First-principles data

We ran DFT-HSE06 on tetragonal F6HgNaRb2 (I4/mmm) and found that its highest Hg on-site moment magnitude within atom-centered spheres is 0.37 μB and its highest F on-site moment magnitude within atom-centered spheres is 0.17 μB. When monoclinic Ag2F7Si (C2/c) is calculated with DFT-HSE06, the highest Ag on-site moment magnitude within atom-centered spheres is 0.34 μB. We ran DFT-HSE06 on NaTl3MnCl6 (R-3c) and found that its highest Mn on-site moment magnitude within atom-centered spheres is 4.50 μB. We ran DFT-HSE06 on monoclinic Cl6CsHgV (C2) and found that its highest V on-site moment magnitude within atom-centered spheres is 1.74 μB. When rhombohedral Ni3O6Pd (R3) is calculated with DFT-HSE06, the highest Ni on-site moment magnitude within atom-centered spheres is 1.67 μB. When MgFe2SnO6 (R3) is calculated with DFT-HSE06, the highest Fe on-site moment magnitude within atom-centered spheres is 3.98 μB. When double perovskite CoO6RuY2 is calculated with DFT-HSE06, the highest Co on-site moment magnitude within atom-centered spheres is 2.60 μB and the highest Ru on-site moment magnitude within atom-centered spheres is 1.17 μB. In the lab, CoO6RuY2 (P21/c) shows an ordered moment of 1.71 μB (for Co) and an ordered moment of 0.51 μB (for Ru). When tetragonal CuF4K2 (I4/mmm) is calculated with DFT-HSE06, the highest Cu on-site moment magnitude within atom-centered spheres is 0.83 μB. We ran DFT-HSE06 on cubic CaCu3Ga2O12Ta2 (Pn-3) and found that its highest Cu on-site moment magnitude within atom-centered spheres is 0.74 μB. We ran DFT-HSE06 on rhombohedral Ce3LiNa4O8 (R-3m) and found that its highest Ce on-site moment magnitude within atom-centered spheres is 0.73 μB. When monoclinic CaO6SbW (C2/c) is calculated with DFT-HSE06, the highest W on-site moment magnitude within atom-centered spheres is 0.41 μB. When orthorhombic Cu2F6Zn (Pnnm) is calculated with DFT-HSE06, the highest Cu on-site moment magnitude within atom-centered spheres is 0.83 μB. We ran DFT-HSE06 on triclinic CsF12Rb2V3 (P-1) and found that its highest V on-site moment magnitude within atom-centered spheres is 1.52 μB. We ran DFT-HSE06 on CdV2O(PO4)2 (Pnma) and found that its highest V on-site moment magnitude within atom-centered spheres is 1.57 μB. When monoclinic Cl6Fe2Rb (C2) is calculated with DFT-HSE06, the highest Fe on-site moment magnitude within atom-centered spheres is 3.91 μB and the highest Cl on-site moment magnitude within atom-centered spheres is 0.17 μB. When rhombohedral CrO6Sc2V (R3) is calculated with DFT-HSE06, the highest Cr on-site moment magnitude within atom-centered spheres is 2.45 μB and the highest V on-site moment magnitude within atom-centered spheres is 1.52 μB.